Computed values

tetragonal (P42/nmc) Hf0.5Zr0.5O2 with Lu on 6.25% of the cation sites and compensating vacancies on 1.56% of the O sites, clamped to the polar phase's (111) plane at +2% biaxial strain, in its own lowest orientation, one quasi-random Hf15Zr15Lu2O63 cell by r2SCAN+rVV10 (remark: not checked against measurements; the tetragonal cell is distorted, and is tetragonal only on average) => mean electronic dielectric constant 4.83